formula & space group & system & theory & remark & result & lab value \\
\hline
GaLuCaSi & Amm2, No. 38 & - & HSE03 & - & theoretical E$_{gap}$ 0.00 eV & - \\
B2 CoTi & - & sheared by +2.25% between the [001] and [110] axes & PET-OMat-S (machine-learned potential) & without LO-TO splitting & highest-frequency Γ mode without LO–TO splitting 226 cm-1 & - \\
TiRuNiZn & Pmmm & on the lattice of ScRuNiZn & GGA-PBEsol & - & average band velocity magnitude at E$_F$ 3.278 10⁵ m/s; highest spin moment of any atom 0.000 Bohr magnetons; isotropically averaged Drude plasma energy 2.470 eV; mean ρ$_0$ × λ over crystal directions 34.45 10⁻¹⁶ Ω m² & - \\
ordered Cd$_{0.5}$Zn$_{0.5}$Te & Pmm2, No. 25 & - & Stillinger-Weber (force field) & without LO-TO splitting & highest-frequency Γ mode without LO–TO splitting 268 cm-1 & - \\
ZnCdMg$_2$O$_4$ & Cm, No. 8 & - & GGA-PBEsol & - & theoretical minimum direct band gap 1.343 eV & - \\
CdMn2TiO6 & R3 & - & HSE06 hybrid DFT & - & enthalpy of formation -2.09 eV per atom & - \\
Cd$_2$Na$_2$F$_4$BrCl & I4mm, No. 107 & - & SevenNet-0 (machine-learned potential) & - & bulk modulus K 24 GPa & - \\
Ti$_3$AsN$_2$ & P6$_3$/mmc, No. 194 & - & r2SCAN meta-GGA & - & crystallographic density D$_x$ 5.850 g/cm³; average nearest-neighbor distance 2.189 angstrom; unit-cell edge length a 3.125 angstrom; cell parameter along the c axis 16.55 angstrom; mean As-site bond distance (CN = 12) 2.862 angstrom & - \\
cinnabar (HgS) & P3221 & +1.5% uniaxial strain along [0001] & PBEsol on HSE06 bands + spin-orbit coupling & - & spherically averaged electron mobility μ$_n$ (300 K) 45.99 cm2/V·s; μ$_n$ (∥ stress, 300 K) 62.27 cm2/V·s; average electron mobility perpendicular to the stress at 300 K 37.84 cm2/V·s & unstrained HgS (trigonal, P3121): electron mobility 45 cm²/(V s) (300 K, Hall mobility) \\
TiPtSe3Te & P3m1 & - & HSE06+D3(BJ) & - & enthalpy of formation -0.81 eV per atom & - \\
PtSi$_2$ & Cmce, No. 64 & in the NiSi$_2$ lattice & r2SCAN+SOC & - & D(E) averaged from about 0.4 eV below to about 0.4 eV above E$_F$ 0.205 states/eV per atom & - \\
CaNaP & P4/nmm, No. 129 & - & GGA-PBEsol & - & minimum optical phonon frequency ω$_{min}$ at the Γ point (imaginary modes negative) 125.9 cm-1; average electronic part of the relative permittivity 8.378; lattice thermal conductivity at 300 K, averaged over x, y and z 4.723 W/(m·K); lattice thermal conductivity κ$_⊥$ (normal to c) at 300 K 4.611 W/(m·K); lattice thermal conductivity parallel to c (300 K) 4.950 W/(m·K); directionally averaged lattice thermal conductivity at 300 K without isotope scattering 4.763 W/(m·K) & - \\
TaP & I4$_1$md, No. 109 & ε = -3.6% along [001], all other strain components zero & r2SCAN meta-GGA & - & average nearest-neighbor distance 2.489 angstrom; shortest center-to-vertex distance in the P coordination polyhedron 2.489 angstrom; longest P–X distance (X = first-shell neighbor) 2.514 angstrom & - \\
NiSiGe & Pmn2$_1$, No. 31 & - & r2SCAN meta-GGA & - & theoretical E$_{gap}$ 0.00 eV & - \\
In$_2$Ni$_3$Ge & P6/mmm, No. 191 & - & GGA-PBEsol & - & D(E) averaged from about 0.2 eV below to about 0.2 eV above E$_F$ 0.563 states/eV per atom; G$_{Hill}$ 52.62 GPa; Young's modulus E in the Hill approximation 139.1 GPa; elastic constant C$_{11}$ 211.1 GPa; elastic constant C$_{12}$ 124.7 GPa; elastic constant C$_{13}$ 65.94 GPa & - \\
BaPdO3 & P63mc & +1.2% uniaxial strain along [11-20] & BLYP & - & theoretical E$_{gap}$ 1.45 eV & - \\
ZnAu$_2$Sr$_2$Si$_5$ & Amm2, No. 38 & - & LDA (VWN) & - & D(E) averaged from about 0.2 eV below to about 0.2 eV above E$_F$ 0.372 states/eV per atom & - \\
AlAs & P4$_2$/mnm, No. 136 & uniaxial [110] strain of -1.2% & GGA-PBEsol & - & theoretical minimum direct band gap 1.379 eV & unstrained AlAs (phase not stated): smallest direct gap 3.13 eV (4 K) \\
BiZnS$_2$I & C2/m, No. 12 & - & GGA-PBEsol & - & θ$_D$ from the mean sound velocity 217.9 K & - \\
KSc2FeO6 & R-3 & - & r2SCAN meta-GGA & - & enthalpy of formation -2.50 eV per atom & - \\
AuCa$_2$O$_2$Br & R-3m, No. 166 & - & r2SCAN meta-GGA & - & mean atomic volume 20.0 Å^3/atom & - \\
ZnTi$_3$N & Pm-3m, No. 221 & - & MACE-MPA-0 (machine-learned potential) & - & mean atomic volume 13.8 Å^3/atom & - \\
Ga$_2$In & I4$_1$/amd, No. 141 & - & r2SCAN+SOC & - & D(E) averaged from about 0.4 eV below to about 0.4 eV above E$_F$ 0.412 states/eV per atom & - \\
AgAsCO & P2$_1$/m, No. 11 & - & DFT-LDA & - & mean atomic volume 18.9 Å^3/atom & - \\
Y$_4$PNS$_2$ & P2/m, No. 10 & - & HSE06 hybrid DFT & doubtful: it includes the strain energy of another functional's geometry & enthalpy of formation -1.99 eV per atom & - \\
TaWN$_2$ & P3m1, No. 156 & - & GGA-PBEsol & - & D(E) averaged from about 0.2 eV below to about 0.2 eV above E$_F$ 0.761 states/eV per atom; average band velocity magnitude at E$_F$ 2.837 10⁵ m/s; isotropically averaged Drude plasma energy 4.162 eV; intraband plasma energy for polarisation parallel to the basal plane 4.393 eV; intraband plasma frequency ω$_p$ (E ∥ c) 3.658 eV; mean ρ$_0$ × λ over crystal directions 9.396 10⁻¹⁶ Ω m² & - \\
PtNb$_2$ & I4/mcm, No. 140 & +0.8% (001) biaxial strain & r2SCAN+SOC & - & D(E) averaged from about 0.2 eV below to about 0.2 eV above E$_F$ 0.834 states/eV per atom; strain energy per atom 3.086 meV per atom; mean in-plane stress (negative in compression) 3.496 GPa & - \\
AlHgSeI & P3m1, No. 156 & - & BEEF-vdW & - & mean atomic volume 37.9 Å^3/atom & - \\
H$_5$NBr$_2$ & Imm2, No. 44 & - & r2SCAN+D3(BJ) & - & mean atomic volume 15.8 Å^3/atom & - \\
SrS$_2$ & I4/mcm, No. 140 & - & GGA-PBEsol & - & enthalpy of formation -1.47 eV per atom & - \\
AuFeF$_6$ & R-3, No. 148 & - & GGA-PBEsol & doubtful: the gap is so narrow that the bands may be inverted & directionally averaged hole effective mass (harmonic mean) 0.818 m_0 & - \\
SnAlTe$_3$ & P-31m, No. 162 & - & rVV10 & - & enthalpy of formation -0.19 eV per atom & - \\